PBEsol+DMFT at 600 K with a fixed double counting, paramagnetic gives full-Heusler Co2SnTi a DMFT bandgap E_g in the PM phase of 0.0 eV, a DMFT mass enhancement of 2.07, a γ_DMFT per f.u. of 26.1 mJ/(mol K²), a largest single-axis instantaneous local moment from dynamical mean-field theory of 1.59 μB and a maximum persistent local moment μ_loc (one Cartesian component, paramagnetic DMFT) of 0.60 μB.
DFT (r2SCAN) predicts that Ho2Ru3Ge5 (Ibam) has a mass per unit volume of 9.53 g cm⁻³, a signed distance to the hull of all other phases (positive above) of -41 meV atom⁻¹ and an electronic DOS g(E_F) of 0.14 per eV per atom.
DFT (r2SCAN) gives As3Cd2PSi2(11-1) surface (No. 5) a surface energy of 0.67 J/m2.
DFT (r2SCAN) gives Br6Cs2KSb (No. 225) a formation enthalpy of -1.51 eV per atom.
DFT (r2SCAN) gives the yttrium iridium oxide Y2IrO6 (No. 19) a cell volume per atom of 13.4 Å^3/atom.
DFT (r2SCAN) gives the scandium titanium nitride ScTi4N5 (No. 12) a B_0 of 275 GPa.
derived from G0W0@HSE06 predicts that magnesium carbodiimide (No. 166) has a one-shot GW bandgap correction ΔE_g on top of HSE06 of 1.88 eV.
DFT (r2SCAN) predicts that the lanthanum rhodium boride LaRh2B2 (No. 70) has a cell volume per atom of 15.1 Å^3/atom.
r2SCAN+rVV10 gives BaO6SiTe (No. 149) a net magnetic moment μ of 0.00 Bohr magnetons per atom.
DFT (r2SCAN) predicts that the aluminum titanium oxide Al2Ti7O15 (No. 12) has a rigidity modulus of 95 GPa and a tensile modulus of 249 GPa.
r2SCAN+U predicts that the molybdenum oxide Mo13O33 (No. 1) (remark: the magnetic order is undecided) has a net magnetic moment μ of 0.00 Bohr magnetons per atom.
DFT (r2SCAN) gives a (210)-oriented surface of rubidium magnesium bromide Rb6MgBr8 (No. 225) a surface energy of 0.16 J/m2.
DFT (r2SCAN) gives the rubidium thallium fluoride Rb3TlF6 (No. 139) a mass per unit volume of 4.21 g cm⁻³, a signed distance to the hull of all other phases (positive above) of 103 meV atom⁻¹ and a cohesive energy (E_coh) of 3.51 eV per atom.
DFT (r2SCAN) predicts that ThCr2Si2-type KNi2Se2 has a mass per unit volume of 5.17 g cm⁻³, a signed distance to the hull of all other phases (positive above) of 40 meV atom⁻¹, a cohesive energy (E_coh) of 3.67 eV per atom and an electronic DOS g(E_F) of 0.55 per eV per atom.
DFT (r2SCAN) predicts that the lithium palladium chloride Li2PdCl4 (No. 64) has a B_0 of 25 GPa.
r2SCAN+U predicts that copper sesquioxide (No. 167) has a net magnetic moment μ of 0.00 Bohr magnetons per atom.